Calculated properties

| compound | space group | theory | result |
|---|---|---|---|
| Na3Sr3GaAs4 | P6_3mc, #186 | r2SCAN+rVV10 | electron mass (in the ab plane) 0.21 m_e; electron mass (along c) 0.25 m_e |
| Rb3Bi3ZrS8 | R-3m, #166 | r2SCAN+rVV10 | energy above hull 4 meV/atom; cohesive energy 3.83 eV/atom; density 4.68 g/cm³; formation energy with spin-orbit coupling -1.045 eV/atom |
| CaSc2MoO6 | P1, #1 | r2SCAN+U shifted to the HSE06 gap | calculated onset above band gap 0.16 eV; onset of direct absorption at 10 per μm 4.27 eV; direct absorption at 589 nm 0.62 per μm; efficiency of an ideal solar cell 0.5 μm thick by direct absorption 8.6 % |
| NiPt2O6 | P-31m, #162 | r2SCAN+U | volume 10.7 Å³ per atom |
| C6H6N2OS2 | P2_1, #4 | r2SCAN+rVV10 shifted to the HSE06 gap | refractive index at long wavelengths 1.94; electronic permittivity 3.76; refractive index at 589 nm 2.06; birefringence at long wavelengths 0.434; birefringence at 589 nm 0.582; onset of direct absorption at 1 per μm 2.68 eV |
| In2Hf3S6 | C2/m | r2SCAN | states at the Fermi level 0.33 per eV per atom |
| CaCuO2 | Cmmm, #65 | r2SCAN+U | mean Bader charge (Ca) 1.54 e; mean Bader charge (Cu) 1.05 e; mean Bader charge (O) -1.30 e |
| CaPd4Si3 | P4/mmm, #123 | r2SCAN | nearest neighbours (Si–Si) 2.39 Å; nearest neighbours (Pd–Si) 2.43 Å; nearest neighbours (Ca–Si) 3.14 Å |
| Hf2N2Se | Immm, #71 | r2SCAN | electron density of states mass 1.3 m_e; effective density of conduction states at 300 K 3.5e+19 per cm³; distance to the next conduction band 0.56 eV; hole mass 0.51 m_e; hole density of states mass 0.81 m_e; effective density of valence states at 300 K 1.8e+19 per cm³ |
| Sr2Ru2Si2C | C2/m, #12 | r2SCAN | plasma frequency 3.45 eV; rms Fermi velocity 5.68 ×10⁵ m/s; resistivity times mean free path 24.2 ×10⁻¹⁶ Ω m²; lowest plasma frequency 2.21 eV; highest plasma frequency 4.37 eV; resistivity times mean free path along best axis 15.6 ×10⁻¹⁶ Ω m² |
| Ti5Mn2Ga | I4/mmm, #139 | r2SCAN | volume 15.0 Å³ per atom |
| Na3Sr(O2)4 | Fmmm | r2SCAN | states at the Fermi level per eV per atom of its element (Sr 4d) 0.074; states at the Fermi level per eV per atom of its element (O 2p) 0.77 |
| Y6PdSe3S2 | C2/m | r2SCAN | shear modulus 42.9 GPa; Young's modulus 109 GPa; Poisson ratio 0.27; density 5.61 g/cm³; hydrostatic bulk modulus 80.5 GPa; universal anisotropy index 1.0 |
| BiCrNbO6 | Cmm2, #35 | r2SCAN+U | electrons per atom (filled shells, Bi 6s) 1.4; band centre from the valence band top (filled shells, Bi 6s) -8.84 eV; electrons per atom (filled shells, Bi 6p) 1.1; band centre from the valence band top (filled shells, Bi 6p) -5.21 eV; electrons per atom (filled shells, Cr 3d) 4.0; band centre from the valence band top (filled shells, Cr 3d) -2.69 eV |
| Ca2Au12Zn5 | R-3m | r2SCAN | absorption of a small sphere in water (400 to 700 nm) 29 μm²/μm³; absorption of a small sphere in water (700 to 1350 nm) 2.3 μm²/μm³ |
| Y2Pd4Ga5 | Fmmm, #69 | r2SCAN | unscreened plasma energy of free electrons 3.62 eV; least unscreened plasma energy over polarisations 3.36 eV; lowest plasmon 13.90 eV; plasmonic quality −ε1/ε2 at 633 nm 0.25; sunlight absorbed by an opaque piece 41 %; daylight through a 10 nm film 28 % |